We ran DFT-r2SCAN on Re substituting for Sr in infinite-layer SrCuO2 (space group P4/mmm) (1 in 8) (remark: doubtful: differences from other cells or methods may come from unequal k-meshes, smearings or other settings) and found that its largest single-site spin moment (m_max) is 1.327 μ_B.
We ran r²SCAN+D3(BJ)-ATM on the CaIr2O6 (10-11) surface (space group P-31m) (t_film = 13.2 Å) (remark: doubtful) and found that its largest single-site spin moment (m_max) is 0.883 μ_B.
When the FeKMo2O8 (10-10) surface (space group P-3m1) (t_film = 14.8 Å) is calculated with LDA+U, the largest single-site spin moment (m_max) is 4.176 μ_B.
We ran TASK on purpurite (manganese(III) phosphate) (remark: not the ground state) and found that its largest single-site spin moment (m_max) is 3.901 μ_B.
When the Al2CoRu2 (001) surface (space group I4/mmm) (t_film = 14.0 Å) is calculated with DFT-r2SCAN, the largest single-site spin moment (m_max) is 2.250 μ_B.
When the Au3Mg2Ti (101) surface (space group P4/mmm) (t_film = 6.0 Å) is calculated with TM, the largest single-site spin moment (m_max) is 0.757 μ_B.
When CuMnRbTe2 (space group F222) is calculated with mBJ, the largest single-site spin moment (m_max) is 4.158 μ_B.
We ran PBEsol+SOC on a substitutional Bi impurity at the Mg site (Bi_Mg) (site 2 of 2) in magnesium sulfide (space group Pmmn) (1 of 24 replaced) (remark: doubtful: the result may have an error that comes from the set-up or the analysis) and found that its largest single-site spin moment (m_max) is 0.279 μ_B.